DFT results

1. amorphous ternary oxide containing indium and zinc in a mole ratio of 2 to 1, O atom (bonded to 4 In at 2.07 to 2.25 Å), quenched sample no. 6, free of defects: HSE06 on r2SCAN geometries (remark: such values missed their lab check; a learned potential made the glass) ¹⁷O quadrupolar coupling constant C_Q 2.30 MHz
2. In-Ga-Zn oxide (amorphous, 10:1:1 metal atomic ratio), O atom (bonded to 2 In and 1 Ga at 1.85 to 2.20 Å), quenched sample no. 7, free of defects: HSE06 on r2SCAN geometries (remark: such values missed their lab check; a learned potential made the glass) ¹⁷O quadrupolar coupling constant C_Q 5.55 MHz
3. In-Ga-Zn oxide (amorphous, 1:1:2 metal atomic ratio), O atom (bonded to 1 In, 1 Ga and 2 Zn at 1.87 to 2.30 Å), quenched sample no. 7, free of defects: HSE06 on r2SCAN geometries (remark: such values missed their lab check; a learned potential made the glass) ¹⁷O quadrupolar coupling constant C_Q -3.32 MHz
4. In-Ga-Zn oxide (amorphous, 5:1:6 metal atomic ratio), O atom (bonded to 2 In and 2 Zn; 2.47 Å from the defect) at an O vacancy with one H 2.0 Å away (charge -1; as H on metal; the missing O was bonded to 1 In, 1 Ga and 1 Zn; the metals nearest to the vacant site are Zn at 1.6 Å, Ga at 1.7 Å, In at 2.3 Å, Zn at 3.4 Å and In at 3.4 Å): r²SCAN (remark: such values missed their lab check; a learned potential made the glass; it may ionize in a larger cell; metals trap two of the electrons, and in HSE06 such forms are almost never as stable as charge +1) ¹⁷O quadrupolar coupling constant C_Q 4.05 MHz, asymmetry parameter η of the electric field gradient tensor 0.23
5. amorphous ternary oxide containing indium and gallium in a mole ratio of 3 to 1, O atom (bonded to 4 In; 2.94 Å from the defect) at an O vacancy (charge 0; the missing O was bonded to 4 In; nearest metals In at 1.7 Å, In at 2.2 Å, In at 2.4 Å, In at 2.8 Å and In at 3.3 Å): HSE06 on r2SCAN geometries (remark: such values missed their lab check; a learned potential made the glass; it may ionize in a larger cell) ¹⁷O quadrupolar coupling constant C_Q 2.25 MHz
6. amorphous ternary oxide containing indium and gallium in a mole ratio of 1 to 2, O atom (bonded to 1 In and 2 Ga; 3.99 Å from the defect) at interstitial H (charge -1; as a hydroxyl; nearest metals Ga at 2.4 Å, Ga at 2.6 Å, In at 2.7 Å, Ga at 2.9 Å and In at 2.9 Å): HSE06 on r2SCAN geometries (remark: such values missed their lab check; a learned potential made the glass; metals trap two of the electrons, and in HSE06 such forms are almost never as stable as charge +1; includes a lasting rearrangement of the glass) ¹⁷O quadrupolar coupling constant C_Q 6.31 MHz
7. amorphous ternary oxide containing indium and zinc in a mole ratio of 1 to 2, O atom (bonded to 1 In and 3 Zn; 3.18 Å from the defect) at an O vacancy holding two H (charge 0; as two H on metals; the missing O was bonded to 2 In and 2 Zn; nearest metals Zn at 1.9 Å, In at 2.4 Å, Zn at 2.6 Å, In at 2.8 Å and Zn at 3.0 Å): LAK on r2SCAN geometries (remark: such values missed their lab check; a learned potential made the glass) ¹⁷O quadrupolar coupling constant C_Q -2.22 MHz
8. amorphous ternary oxide containing gallium and zinc in a mole ratio of 1 to 1, O atom (bonded to 2 Ga and 2 Zn; to 2 Ga and 1 Zn without the defect; 3.54 Å from the defect) at an O vacancy holding two H (charge +2; as one H on metal and a hydroxyl; the missing O was bonded to 2 Ga and 1 Zn; nearest metals Ga at 1.9 Å, Ga at 1.9 Å, Ga at 3.5 Å, Zn at 3.8 Å and Ga at 3.8 Å): LAK on r2SCAN geometries (remark: such values missed their lab check; a learned potential made the glass; includes a lasting rearrangement of the glass) ¹⁷O quadrupolar coupling constant C_Q 4.60 MHz
9. In-Ga-Zn oxide (amorphous, 1:4:1 metal atomic ratio), O atom (bonded to 2 In and 1 Ga at 1.85 to 2.13 Å), quenched sample no. 8, free of defects: HSE06 on r2SCAN geometries (remark: such values missed their lab check; a learned potential made the glass) ¹⁷O quadrupolar coupling constant C_Q 5.11 MHz
10. amorphous ternary oxide containing gallium and zinc in a mole ratio of 1 to 5, O atom (bonded to 5 Zn; 3.92 Å from the defect) at interstitial H (charge -1; as H on metal; nearest metals Zn at 1.8 Å, Zn at 1.8 Å, Zn at 2.6 Å, Zn at 2.8 Å and Zn at 2.8 Å): r²SCAN (remark: such values missed their lab check; a learned potential made the glass; usually not the lowest form at this charge) ¹⁷O quadrupolar coupling constant C_Q 2.67 MHz, asymmetry parameter η of the electric field gradient tensor 0.46
11. amorphous In-Zn oxide (In:Zn = 1:1), O atom (bonded to 3 In and 1 Zn; 3.55 Å from the defect) at an O vacancy (charge +2; the missing O was bonded to 3 In and 1 Zn; nearest metals Zn at 1.8 Å, In at 2.5 Å, In at 2.7 Å, In at 2.7 Å and Zn at 3.0 Å): HSE06 on r2SCAN geometries (remark: such values missed their lab check; a learned potential made the glass; includes a lasting rearrangement of the glass) ¹⁷O quadrupolar coupling constant C_Q -2.76 MHz
12. amorphous ternary oxide containing indium and gallium in a mole ratio of 1 to 5, O atom (bonded to 3 Ga at 1.85 to 2.02 Å), quenched sample no. 8, free of defects: r²SCAN (remark: such values missed their lab check; a learned potential made the glass) ¹⁷O quadrupolar coupling constant C_Q 6.90 MHz, asymmetry parameter η of the electric field gradient tensor 0.30
13. In-Ga-Zn oxide (amorphous, 2:1:3 metal atomic ratio), O atom (bonded to 3 In and 1 Zn; 3.07 Å from the defect) at interstitial H (charge -1; as a hydroxyl; nearest metals In at 2.5 Å, In at 2.5 Å, Zn at 2.9 Å, In at 2.9 Å and Zn at 3.0 Å): LAK on r2SCAN geometries (remark: such values missed their lab check; a learned potential made the glass; metals trap two of the electrons, and in HSE06 such forms are almost never as stable as charge +1; includes a lasting rearrangement of the glass) ¹⁷O quadrupolar coupling constant C_Q 3.32 MHz
14. amorphous InGaZnO4, O atom (bonded to 1 In and 2 Ga; 2.75 Å from the defect) at an O vacancy with one H 2.2 Å away (charge -1; as H on metal; the missing O was bonded to 1 In, 1 Ga and 1 Zn; the metals nearest to the vacant site are In at 1.6 Å, Ga at 1.7 Å, Zn at 2.5 Å, Zn at 2.7 Å and Ga at 3.7 Å): HSE06 on r2SCAN geometries (remark: such values missed their lab check; a learned potential made the glass; metals trap two of the electrons, and in HSE06 such forms are almost never as stable as charge +1) ¹⁷O quadrupolar coupling constant C_Q 5.12 MHz
15. amorphous-phase Ga2O3, O atom (bonded to 3 Ga; 3.70 Å from the defect) at interstitial H (charge -1; as a hydroxyl; nearest metals Ga at 2.4 Å, Ga at 2.6 Å, Ga at 2.6 Å, Ga at 2.7 Å and Ga at 2.8 Å): HSE06 on r2SCAN geometries (remark: such values missed their lab check; a learned potential made the glass; metals trap two of the electrons; includes a lasting rearrangement of the glass) ¹⁷O quadrupolar coupling constant C_Q 7.73 MHz
16. In-Ga-Zn oxide (amorphous, 3:1:1 metal atomic ratio), O atom (bonded to 2 In, 1 Ga and 1 Zn; 2.62 Å from the defect) at an O vacancy holding two H (charge +2; as one H on metal and a hydroxyl; the missing O was bonded to 1 In and 2 Ga; nearest metals Ga at 1.9 Å, Ga at 2.2 Å, In at 2.8 Å, In at 3.4 Å and In at 3.5 Å): HSE06 on r2SCAN geometries (remark: such values missed their lab check; a learned potential made the glass) ¹⁷O quadrupolar coupling constant C_Q -2.96 MHz